DFT results

According to r²SCAN and r²SCAN+rVV10, Ba2GaAsO (space group P21/m) has a static dielectric constant of 23.7. At the r²SCAN + spin-orbit coupling level, positive charge carriers (holes) in EuGe2-type calcium disilicide (remark: The undoped crystal's own electrons and holes change the coefficient by 10 μV/K or more up to 10²¹ per cm³ at 300 K, up to 10²¹ at 600 K and up to 10²¹ at 900 K, and the second set's often at heavier doping and lower temperature too. Those values, of which some even have their sign reversed, hang on the overlap, and on giving electrons and holes the same relaxation time. r2SCAN can close a real gap) shows a Seebeck coefficient at 600 K (doping 1e+18 per cm³) of -22 μV/K, a Seebeck coefficient at 600 K (doping 1e+19 per cm³) of -22 μV/K, a Seebeck coefficient at 600 K (doping 1e+20 per cm³) of -22 μV/K and a Seebeck coefficient at 600 K (doping 1e+21 per cm³) of -17 μV/K. At the r2SCAN level, orthorhombic BaMo2O5(SeO3)2 (space group Cmc21) shows an isochoric specific heat at 298 K of 0.451 J/(g K). According to r2SCAN, CaMgAu5 (space group I-4m2) has a phonon-limited resistivity at 300 K of 17.0 μΩ cm. At the r2SCAN level, NiSiTe (space group Pca21) (at 300 K) (remark: metallic, and in good metals electrons carry most of the heat; the lattice part leaves out scattering by electrons, so may be too high) shows a lattice thermal conductivity of 8.8 W/(m K), an isotopically pure lattice thermal conductivity of 9.1 W/(m K), a lattice thermal conductivity in 100 nm grains of 5.0 W/(m K), a lattice thermal diffusivity of 4.1 mm²/s, an isochoric heat capacity of 2.15 MJ/(m³ K) and a heat capacity weighted anharmonic linewidth percent of frequency of 0.58. At the r2SCAN level, Na3SbO3 (space group I-43m) shows a largest Pockels coefficient of 0.46 pm/V, a largest n3r of 2.65 pm/V, a largest n3r over the permittivity along the field of 0.41 pm/V and a refractive index of 1.796. According to r2SCAN, Ag2CuVTe4 (space group P-42m) (remark: signs depend on the cell's orientation) has a second-harmonic coefficient (d14) of 8.71 pm/V. According to r²SCAN+U, orthorhombic perovskite sodium uranate(V) has a rms displacement along one axis at 298 K (Na) of 0.126 Å, a rms displacement along one axis at 298 K (U) of 0.059 Å and a rms displacement along one axis at 298 K (O) of 0.100 Å.